Calculated properties

crystal, space group, case, method, result
zinc-blende boron monophosphide, #216, "point defect Br_P, on 1 of 27 sublattice sites", SevenNet-l3i5 (machine-learned potential), ΔE_sub 2.2 eV
YSO (110) surface, #64, 10.2 Å thin film, HISS+SOC, ionization potential 5.0 eV